Formula & System & Method & Remark & Quadrupole coupling eQVzz/h of ⁷⁵As [MHz] & Field-gradient asymmetry η & Net spin on the atom (in its Voronoi cell) [electrons] & Net s spin on the atom (in its PAW sphere) [electrons] & Net p spin on the atom (in its PAW sphere) [electrons] \\
\hline
cubic GaAs & pair made of a vacancy on the Ga sublattice and substitutional Sn on the Ga site, charge 0, spin 1, about Cs symmetry, nucleus: As with 4 Ga at 2.45 to 2.48 Å, 4.1 Å from the atom with the most spin, mean of 2 alike & HSE06 & probably depends on the cell's size & 16.1 & 0.57 & 0.047 & 0.001 & 0.028 \\